aqueous conversion of [Bi(NH2OH)(H2O)7]³⁺ (dodecahedral, singlet, ligand bound by 1 O on N, protonated at amine N) to [Bi(NH2OH)(H2O)8]³⁺ (tricapped trigonal prismatic, singlet, ligand bound by 1 amine N, protonated at O on N), balanced by liquid water; ligand, in any protonation state: hydroxylamine | LC-ωPBE-D3(BJ)/SMD//B3LYP-D4 with no outer waters (remark: not checked against measurements) | standard-state Gibbs free energy change (25 °C) 28.1 kJ mol⁻¹
a-InGaZnO<sub>4</sub> (6.9 OH/nm²), surface Ga atom (bonded to 3 O, and to O of the adsorbate; 1.3 Å below the adsorbate-free surface's top heavy atom) beside reacted hexafluoroacetylacetone (enol) (split into C5HF6O2 (on Ga) and H (on O)), surface coverage 0.86 nm⁻² | HSE06 ΔSCF on r²SCAN+rVV10 geometries (remark: its lab check passed, but had no case like this; one small patch, and a learned potential made the glass; the surface is metastable, as it has a lower form; its calibration, in a metal, may not carry over; other products may be lower) | Ga 2p3/2 core-level binding energy (CLBE, from the surface's pre-adsorption vacuum level, aligned to one measured peak) 1122.79 eV
clean (0001) surface of ruthenium, Cl atom (in C3H7Cl2Si; bonded to Si, and to Ru of the surface; one of 2 alike) of reacted Si(nPr)Cl3 (split into C3H7Cl2Si (on Ru) and Cl (on Ru)), surface coverage 0.99 nm⁻² | RPBE ΔSCF on r²SCAN+rVV10 geometries (remark: its lab check passed, but had no case like this; other products may be lower) | binding energy E<sub>b</sub> of the chlorine 2p3/2 level with respect to the Fermi energy after calibration to one experimental line 199.14 eV
KNi2In9 (space group P6/mmm), r2SCAN structure | PBEsol + Boltzmann transport with a constant mean free path (remark: the same calculation in r2SCAN missed its lab check) | apparent carrier concentration from the magnitude of the mean Hall coefficient at 295 K 6.22 ×10²² cm⁻³ | Hall mobility per nm of mean free path at 295 K 0.454 cm2/V·s
β-Si<sub>3</sub>N<sub>4</sub>(0001) terminated with 6.0 OH nm⁻² and 6.0 NH nm⁻², ordered monolayer of the aminosilane C16H37NSi (O-H* + R-SiMe2(NMe2) → O-SiMe2R* + HNMe2, R = dodecyl), 2 molecules/nm², 1 per cell | optB88-vdW on rev-vdW-DF2 geometries (remark: not checked against measurements) | average reaction energy per adsorbate (uncoated surface and gas as reference, negative = favourable) -2.12 eV
the gas-phase dissociation AlH2(SiMe3) → AlH2 + SiMe3 | PBE0-D3(BJ)//ωB97X-D3(BJ) (remark: not checked against measurements) | bond dissociation energy at 0 K 2.80 eV
atomistic model 2 of SiO<sub>2</sub> on the (001) surface of silicon, Si atom (bonded to 3 O at 1.60 to 1.65 Å and 1 Si at 2.37 Å; bonded to the added O; 0.6 Å into the Si from the interface) at a regular Si-Si bond with added H and OH (charge 0; 0.6 Å into the Si from the interface) in a stack | HSE06 ΔSCF (remark: atoms' shifts narrowly missed their lab check; one small model of the interface; the frozen core made Si's shifts 12% too large in test molecules) | silicon 2p core-electron binding energy relative to its average inside the Si with the defect absent 2.31 eV
SiO<sub>2</sub>(101) (α-cristobalite, 4.9 single silanols/nm²), band of the umbrella of CH3 bonded to Ga (2 modes per cell) at the reacting site after the step O-H* + GaMe3 → O-GaMe2* + CH4, 1.6 nm² surface cell | DFT (PBEsol) (remark: such values missed their lab check in r2SCAN+rVV10; the product may have lower forms) | intensity-weighted average harmonic wavenumber 1177 cm-1
single gas-phase pair of neutral Be and Hg atoms, positive sign corresponds to δ+ on Hg, lowest electronic state obtained | scalar-relativistic r²SCAN | dipole at 1.6 Å internuclear separation 1.37 D | dipole at 1.8 Å internuclear separation 1.16 D | dipole at 2 Å internuclear separation 0.97 D | dipole at 2.2 Å internuclear separation 0.80 D | dipole at 2.4 Å internuclear separation 0.63 D | dipole at 2.6 Å internuclear separation 0.48 D
fcc Al(111) roughened by a compact island of about half a monolayer of its own atoms, slab supercell with a 111 Å² surface area per side | PBEsol + Boltzmann transport (remark: the same calculation in r2SCAN missed its lab check) | diffuse scattering fraction 1 - p (0 for specular scattering) 0.924 | (ρ − ρ<sub>bulk</sub>)·d per surface of a thick film 8.25 μΩ cm nm
surface step CH<sub>3</sub>CH* + O* → CH<sub>3</sub>C* + OH* on the (211) face of rhodium | optB88-vdW//rev-vdW-DF2 (remark: the same calculation in rev-vdW-DF2 missed its lab check) | ΔE‡ from the separately adsorbed reactants 1.30 eV
clean monoclinic HfO<sub>2</sub>(-111), ordered monolayer of the sulfonic acid C12H26O3S (R-SO3H → RSO3* + H*, R = dodecyl, H* on a surface anion), 4.58 molecules/nm², 2 per cell | rev-vdW-DF2 (remark: this kind of calculation missed its lab check) | ML thickness (top atom of uncoated substrate to top atom of film, leaving out H) 14.5 Å